DFT results

We ran DFT-r2SCAN on SrRu2Si (Pmma, No. 51) and found that its density is 6.51 g/cm³, its energy above competing phases is 366 meV/atom, its cohesive energy is 4.89 eV/atom and its states at Fermi level is 0.76 per eV per atom.

We ran DFT-r2SCAN on Ga2ZrO5 (C2/m, No. 12) and found that its density is 5.35 g/cm³, its energy above competing phases is 129 meV/atom and its cohesive energy is 5.78 eV/atom.

We ran DFT-r2SCAN on TbZrVO6 (P21/c) and found that its density is 6.02 g/cm³ and its energy above competing phases is 115 meV/atom.

When G-phase MnAl12 is calculated with DFT-r2SCAN, the density is 3.03 g/cm³, the energy above competing phases is 3 meV/atom, the cohesive energy is 3.63 eV/atom and the states at Fermi level is 0.29 per eV per atom.

We ran DFT-r2SCAN on Nb4Mn3Ge (Im-3m) (no spin) and found that its density is 8.56 g/cm³, its cohesive energy is 4.79 eV/atom and its states at Fermi level is 1.248 per eV per atom.

When B3NO6 (P1) is calculated with DFT-r2SCAN, the density is 1.75 g/cm³, the energy above competing phases is 64 meV/atom and the cohesive energy is 5.92 eV/atom.

When AgFe(SeO3)2 (R-3, No. 148) is calculated with r2SCAN+U+rVV10, the density is 5.38 g/cm³.

We ran DFT-r2SCAN on NiTi2V2N3 (Pmmn, No. 59) and found that its density is 6.16 g/cm³, its energy above competing phases is 92 meV/atom, its cohesive energy is 6.02 eV/atom and its states at Fermi level is 0.53 per eV per atom.

When Hf3V8Cr (P3m1, No. 156) is calculated with DFT-r2SCAN, the density is 8.56 g/cm³, the energy above competing phases is 74 meV/atom, the cohesive energy is 4.92 eV/atom and the states at Fermi level is 0.87 per eV per atom.

When Zr2Mo2Si (P-1, No. 2) is calculated with DFT-r2SCAN, the density is 7.39 g/cm³, the energy above competing phases is 116 meV/atom, the cohesive energy is 5.87 eV/atom and the states at Fermi level is 0.48 per eV per atom.

When MgPdV2O6 (C2/m, No. 12) is calculated with r2SCAN+U, the density is 4.52 g/cm³, the energy above competing phases is 53 meV/atom and the states at Fermi level is 0.13 per eV per atom.

When MnFeGa2 (Pmmm, No. 47) is calculated with DFT-r2SCAN, the density is 7.72 g/cm³, the energy above competing phases is 12 meV/atom, the cohesive energy is 3.56 eV/atom and the states at Fermi level is 0.28 per eV per atom.

When NaCaY2Mn2Zr2O12 (Cc) is calculated with DFT-r2SCAN, the density is 5.13 g/cm³, the energy above competing phases is 61 meV/atom and the cohesive energy is 6.29 eV/atom.

When Sc3Pt2In3 (P-62m) is calculated with DFT-r2SCAN, the density is 8.92 g/cm³, the energy above competing phases is -32 meV/atom, the cohesive energy is 4.78 eV/atom and the states at Fermi level is 0.56 per eV per atom.

When AlHf2O3 (P-1, No. 2) is calculated with DFT-r2SCAN, the density is 9.04 g/cm³, the energy above competing phases is 116 meV/atom, the cohesive energy is 7.00 eV/atom and the states at Fermi level is 0.11 per eV per atom.

When Tl3Cu8Co2S8 (I4/mmm, No. 139) is calculated with DFT-r2SCAN, the density is 6.64 g/cm³, the energy above competing phases is 40 meV/atom, the cohesive energy is 3.68 eV/atom and the states at Fermi level is 0.29 per eV per atom.